DFT results

We ran GLLB-SC on gallium(III) phosphide and found that its hole eff. mass (directional harmonic avg.) is 0.240 m_e. As measured, it has a hole mass of 0.5 m_e (zincblende, 300 K).
We ran PBE on hexagonal carbon dioxide (space group No. 180) (remark: doubtful) and found that its hole eff. mass (directional harmonic avg.) is 1.821 m_e.
When SrCaGaTaO6 (space group I-4) (+2.4% biaxial strain in the (001) plane) is calculated with PBEsol (remark: doubtful), the hole eff. mass (directional harmonic avg.) is 2.028 m_e.
When orthorhombic scandium orthotantalate (space group No. 36) is calculated with PW91 (remark: doubtful), the hole eff. mass (directional harmonic avg.) is 1.436 m_e.
When a sheet of Sn3SSe5 (+1% biaxial strain in its plane) is calculated with revPBE, the hole eff. mass (directional harmonic avg.) is 0.393 m_e.
When monoclinic Ge4SSe2Te (space group No. 6) is calculated with PBE+D2, the hole eff. mass (directional harmonic avg.) is 0.510 m_e.
When monoclinic Hf3ZrO8 (space group No. 10) (P = 3 GPa) is calculated with PBE, the hole eff. mass (directional harmonic avg.) is 1.994 m_e.
We ran PBEsol on SiO2 (space group C2/c) (-2.25% uniaxial strain along [100], other dimensions held) (remark: doubtful) and found that its hole eff. mass (directional harmonic avg.) is 2.415 m_e.
When BaHfS3 (space group P63/mmc) is calculated with PBE (remark: doubtful: the gap is so narrow that the bands may be inverted), the hole eff. mass (directional harmonic avg.) is 0.937 m_e.
We ran PBE on orthorhombic HfZr3O8 (space group No. 25) ((001) biaxial strain, ε∥ = +3%, ε⊥ = 0) (remark: doubtful) and found that its hole eff. mass (directional harmonic avg.) is 1.427 m_e.
We ran PBE on rhombohedral ZrSn3S8 (space group No. 166) (-0.8% axial strain in the [0001] direction) and found that its hole eff. mass (directional harmonic avg.) is 1.054 m_e, its E(ε) − E(0) is 0.338 meV/atom and its uniaxial stress σ (positive in tension) is -0.551 GPa.
We ran LDA on Cs3YBr6 (space group Fm-3m) (at 6 GPa) (remark: doubtful) and found that its hole eff. mass (directional harmonic avg.) is 0.696 m_e.